DFT results

| Compound | Symmetry | Theory | ΔE_f [eV per atom] |
|---|---|---|---|
| GaAsF6 | R-3, #148 | r²SCAN+rVV10 | -2.2 |
| LuSF | R-3m, #166 | HSE06 | -3.1 |
| LaMn6Ge6 | Cmmm, #65 | r2SCAN | -0.2 |
| Fe2Co3Ga | P-3m1 | PBEsol | -0.2 |